DFT results

When ordered Sr0.25Ca0.75S (Cmmm) is calculated with r2SCAN+D3(BJ)-ATM (remark: doubtful), the electron effective mass is 0.42 mₑ. We ran DFT-PBEsol on Cd2Be3S3Se2 (R3m) and found that its electron effective mass is 0.19 mₑ. When Li2MgCdN2 (R3m) is calculated with DFT-r2SCAN, the electron effective mass is 0.16 mₑ. When NaRhSSe (R3m) is calculated with LMBJ, the electron effective mass is 0.50 mₑ. When K2Cd2STe2 (C2/m) is calculated with r2SCAN+D4, the electron effective mass is 0.22 mₑ. We ran TASK on Rb2Sb2STe2Se (P1) and found that its electron effective mass is 0.59 mₑ. We ran DFT-r2SCAN on Cs2Rb2OI2 (I4/mmm) and found that its electron effective mass is 0.36 mₑ. When Na2TlBiI4Br2 (P1) is calculated with vdW-DF-C09 (remark: doubtful), the electron effective mass is 0.81 mₑ. When Sr3SSe2 (P-3m1) is calculated with HISS, the electron effective mass is 0.38 mₑ. When Al2GeTe (I-42d) is calculated with TASK (remark: doubtful), the electron effective mass is 0.32 mₑ. We ran DFT-r2SCAN on LuAgSSe (R-3m) and found that its electron effective mass is 0.27 mₑ. When Lu2YBiO6 (R3) is calculated with r2SCAN+rVV10, the electron effective mass is 1.16 mₑ. When Na2InBiI6 (R3) is calculated with DFT-r2SCAN (remark: doubtful), the electron effective mass is 0.63 mₑ. When AlNbO4 (aluminum niobate) (P21212) is calculated with DFT-PBEsol, the electron effective mass is 1.23 mₑ. When Li3VS3Se (R3m) is calculated with r2SCAN+SOC, the electron effective mass is 2.22 mₑ. When Al4BP5 (R3m) is calculated with DFT-HSE06 (remark: doubtful), the electron effective mass is 0.23 mₑ. We ran r2SCAN+rVV10 on SrSn2N2 (R-3m) and found that its electron effective mass is 0.45 mₑ. When LiCaBN2 (I-4m2) is calculated with DFT-HSE06, the electron effective mass is 0.54 mₑ. When Cd2Zn5S7 (R3m) is calculated with DFT-PBEsol, the electron effective mass is 0.16 mₑ. We ran DFT-PBEsol on Sr2ZnO3 (Imm2) and found that its electron effective mass is 0.39 mₑ. When La2SeSHF (P-6m2) (2 + 2 superlattice) is calculated with DFT-r2SCAN, the electron effective mass is 0.46 mₑ. When P2Se (P21/m) is calculated with rSCAN (remark: doubtful: the gap is so narrow that the bands may be inverted), the electron effective mass is 0.21 mₑ. When LuRhH6 (R-3m) is calculated with revTPSS (remark: doubtful: the result may have an error that comes from the set-up or the analysis), the electron effective mass is 0.52 mₑ. We ran r2SCAN+rVV10 on CdSnBr6 (R-3) and found that its electron effective mass is 0.33 mₑ. We ran DFT-PBEsol on Sr3Sc2Ag2O5Se2 (I4/mmm) and found that its electron effective mass is 0.32 mₑ. We ran DFT (LDA) on RbGaBrCl2 (P1) and found that its electron effective mass is 0.83 mₑ. We ran DFT-PBEsol on CaInGeH (P3m1) and found that its electron effective mass is 0.25 mₑ. We ran TASK on Pt3S4O2 (R3) and found that its electron effective mass is 0.59 mₑ. We ran MVS on CaMg5N2Bi2 (I4/mmm) and found that its electron effective mass is 0.18 mₑ. We ran DFT (LDA) on TiGe3C4 (P3m1) and found that its electron effective mass is 0.66 mₑ. When Cs4Br3I (Cmmm) is calculated with DFT-PBEsol, the electron effective mass is 0.36 mₑ. We ran DFT-PBEsol on KRhTe2 (P-3m1) and found that its electron effective mass is 0.24 mₑ.